Calculated properties

With r2SCAN+rVV10, we obtain for a gain peak (mostly the twist of CH2 bonded to C and N) in the infrared difference spectrum (after less before, reacting groups only, field normal to the surface, 20 cm-1 line width) of the step Si-H* + Hf(NEt2)4 → Si-Hf(NEt2)3* + HNEt2 on H/Si(100)-(2×1) at 1 ML coverage (one H on each dimerized Si) (1.2 nm² cell) (remark: the product may have lower forms) a harmonic frequency of 1318 cm^-1.

With r2SCAN+rVV10, we obtain for an O atom (bonded to N) of intact adsorbed N2O on pristine (101) facet of anatase TiO2 (coverage 0.86 per nm²) a length of the O–N bond of 1.17 Å and a height along the surface normal, measured from the adsorbate-free slab's topmost heavy atom of 2.5 Å.

Calculations on the SiH2Cl–Cl bond-breaking step SiH2Cl2* → SiH2Cl* + Cl* on Si-terminated NbSi2(10-12) with 3.9 N(CH3)2 nm⁻² preadsorbed (1.53 nm² cell) with optB88-vdW//rev-vdW-DF2 (remark: not checked against measurements; an adsorbed state may be short-lived; it may split as it lands; the surface itself rearranges) yield a reaction energy for separately adsorbed reactants and products of -0.68 eV.

With transition-state theory on RPBE with r2SCAN+rVV10's prefactor, we obtain for a single Al adatom at an A step (with a square microfacet) of Re(0001) (remark: the same calculation in r2SCAN+rVV10 missed its lab check on barriers; the prefactor is assumed, and may be tenfold off) a step-down rate per path via exchange with a step-edge atom at 25 °C of 62000 s⁻¹, a step-down rate per path via exchange with a step-edge atom at 100 °C of 2.2e+06 s⁻¹, a step-down rate per path via exchange with a step-edge atom at 250 °C of 1.3e+08 s⁻¹ and a step-down rate per path via exchange with a step-edge atom at 400 °C of 1.2e+09 s⁻¹.